{"formula": "IrMg4Ni", "sg": "P4/mmm", "xc": "r2SCAN", "real dielectric function ε1(633 nm)": -2.5, "Im(ε) at 633 nm": 15}
{"formula": "CsFO3S", "sg": "P21/c", "xc": "r²SCAN shifted to the HSE06 gap", "zero-frequency electronic refractive index": 1.52, "electronic contribution to the dielectric constant": 2.30, "refractive index at 589 nm": 1.53, "zero-frequency electronic birefringence Δn(0)": 0.030, "refractive-index anisotropy at 589 nm": 0.031, "Abbe number": 83, "experiment": "CsFO3S (phase not stated): refractive index = 1.4755 (at 589 nm, in the basal plane)"}
{"formula": "Al2BaP4Sr2", "sg": "C2/m", "xc": "r²SCAN+rVV10", "second-order elastic constant C44 [GPa]": 24.5, "second-order elastic constant C55 [GPa]": 25.7, "second-order elastic constant C66 [GPa]": 31.4, "second-order elastic constant C15 [GPa]": -1.8, "second-order elastic constant C25 [GPa]": -3.6, "second-order elastic constant C35 [GPa]": 11.3}
{"formula": "Mg3Pd12Pt", "sg": "P4/mmm", "xc": "r2SCAN", "mean Mg Bader volume [Å3]": 5.3, "mean Pd Bader volume [Å3]": 17.4, "mean Pt Bader volume [Å3]": 17.0}
{"formula": "Au2CaZn6", "sg": "P4/mmm", "xc": "r2SCAN", "unscreened free-carrier plasma energy ħω_p [eV]": 7.18, "minimum Drude plasma frequency over polarization directions [eV]": 6.09, "energy of the lowest plasmon mode [eV]": 11.56, "localised surface plasmon Q factor (−ε1/ε2) for 633 nm light": 1.2, "opaque-surface solar absorptance α_sol [%]": 21, "visible light transmittance of a 10 nm film [%]": 24}
{"formula": "Al4Co2Mn", "sg": "R-3m", "xc": "r2SCAN", "CIE L*": 74, "redness (a*)": 3, "CIELAB b*": 9, "CIELAB chroma": 10}
{"formula": "AlAuMg2", "sg": "P63/mmc", "xc": "r2SCAN", "electric field gradient Vzz at Mg [×10²¹ V/m²]": -0.43, "Mg quadrupolar asymmetry parameter ηQ": 0.00, "magnitude of the Mg quadrupole coupling constant [MHz]": 2.08, "highest pure quadrupole resonance frequency of magnesium [MHz]": 0.625, "electric field gradient Vzz at Al [×10²¹ V/m²]": 4.65, "Al quadrupolar asymmetry parameter ηQ": 0.00}
{"formula": "Ag2CaF8Rh", "sg": "P2/m", "xc": "r2SCAN", "local magnetic moment on Ag [μB]": 0.24, "local magnetic moment on Rh [μB]": 0.17}
{"formula": "CrNa2Se6V2", "sg": "C2/m", "xc": "r2SCAN", "magnitude of the Cr quadrupole coupling constant [MHz]": 9.23, "highest pure quadrupole resonance frequency of chromium [MHz]": 4.65, "electric field gradient Vzz at V [×10²¹ V/m²]": -2.87, "V quadrupolar asymmetry parameter ηQ": 0.92, "magnitude of the V quadrupole coupling constant [MHz]": 3.61, "highest pure quadrupole resonance frequency of vanadium [MHz]": 0.704}
{"formula": "O6Ta2V", "sg": "C2/m", "xc": "r²SCAN+U", "V-projected spin moment magnitude from a calculation with spin-orbit coupling [μB]": 2.26}
{"formula": "C13H12N2O5", "sg": "P-1", "xc": "r²SCAN+rVV10 shifted to the HSE06 gap", "calculated absorption threshold measured from the band-gap energy [eV]": 0.00, "photon energy hν at the 10 per micron onset of direct absorption [eV]": 2.35, "α_direct at λ = 589 nm [per μm]": 0.00, "ideal solar cell efficiency for a 0.5 μm thick absorber with direct absorption only [%]": 12.1}
{"formula": "Am5N6Y", "sg": "C2/m", "xc": "r2SCAN", "n(N 2p) per atom summed over filled states": 3.9, "nitrogen 2p band centre (filled states only, Fermi level at zero) [eV]": -2.71}